Computed values

According to r2SCAN, a slab cut parallel to the (100) plane of Fe4NbB2 (around 8 Å in thickness, indices relative to the ordered structure's axes, outermost Fe exchanged for Ru) (remark: doubtful: the cells may be in different spin or electronic states, so their differences needn't come from the stated change) has an electronic DOS in a window of about ±0.2 eV centered on the Fermi energy of 0.935 states/eV per atom.
According to r²SCAN+SOC, the (110) surface of NbMo2Pt (Ama2) (10.2 Å film) has an electronic DOS in a window of about ±0.2 eV centered on the Fermi energy of 0.913 states/eV per atom.
At the TM level, WRuO5 (Amm2, orthorhombic) shows an electronic DOS in a window of about ±0.2 eV centered on the Fermi energy of 0.246 states/eV per atom.
At the r2SCAN level, a (001) slab of Mn2Ge (I4/mmm, tetragonal) (12.3 Å thick film) shows an electronic DOS in a window of about ±0.2 eV centered on the Fermi energy of 0.595 states/eV per atom, a spin polarization near EF of 26.80 % and a largest single-site spin moment (m_max) of 3.176 μB.
According to r²SCAN+SOC, NbAu2 (P6/mmm) has an electronic DOS in a window of about ±0.2 eV centered on the Fermi energy of 0.280 states/eV per atom and a mean Fermi velocity ⟨vF⟩ of 6.719 10⁵ m/s.
According to HSE06, the (010) surface of FeCoPt2 (Cm) (8.0 Å film) has an electronic DOS in a window of about ±0.2 eV centered on the Fermi energy of 0.264 states/eV per atom, a spin polarization near EF of -22.21 % and a largest single-site spin moment (m_max) of 3.554 μB.
At the r²SCAN+SOC level, rocksalt yttrium monosulfide (Fm-3m, cubic) shows an electronic DOS in a window of about ±0.2 eV centered on the Fermi energy of 0.439 states/eV per atom and a mean Fermi velocity ⟨vF⟩ of 9.020 10⁵ m/s.
According to HSE06, Sc3BC3 (P4/mmm, tetragonal) has an electronic DOS in a window of about ±0.2 eV centered on the Fermi energy of 0.172 states/eV per atom.
According to HSE12, BaFeRhAs2 (I-4m2) has an electronic DOS in a window of about ±0.2 eV centered on the Fermi energy of 0.268 states/eV per atom.
At the r²SCAN+SOC level, a (11-20) slab of hafnium nitride (P63/mmc, hexagonal) (7.9 Å thick film) shows an electronic DOS in a window of about ±0.2 eV centered on the Fermi energy of 0.284 states/eV per atom.
According to HSEsol, a (100) slab of Al4Ag2Ni (I4mm, tetragonal) (7.1 Å thick film) (remark: doubtful: the cells may differ in a second way, such as a distortion that only some of them made, so their differences needn't come from the stated change) has an electronic DOS in a window of about ±0.2 eV centered on the Fermi energy of 0.329 states/eV per atom.
At the r2SCAN level, the (100) surface of NiAu2CuSn2 (Immm) (7.9 Å film) (remark: doubtful) shows an electronic DOS in a window of about ±0.2 eV centered on the Fermi energy of 0.373 states/eV per atom.
According to PBEsol, a (110) slab of L21 GaCu2Sc (8.6 Å thick film) has an electronic DOS in a window of about ±0.2 eV centered on the Fermi energy of 0.546 states/eV per atom.
At the LDA level, the (10-10) surface of La3CoAl3Si2 (P-62m) (18.4 Å film) shows an electronic DOS in a window of about ±0.2 eV centered on the Fermi energy of 0.518 states/eV per atom.
At the vdW-DF-cx level, a (101) slab of AlAu (P4/nmm, tetragonal) (8.8 Å thick film) shows an electronic DOS in a window of about ±0.2 eV centered on the Fermi energy of 0.386 states/eV per atom.
At the HSE06 level, a (100) slab of NiPd3 (I4/mmm, tetragonal) (5.7 Å thick film) (remark: doubtful: the cells may be in different spin or electronic states, so their differences needn't come from the stated change) shows an electronic DOS in a window of about ±0.2 eV centered on the Fermi energy of 0.341 states/eV per atom, a spin polarization near EF of -39.80 % and a largest single-site spin moment (m_max) of 1.547 μB.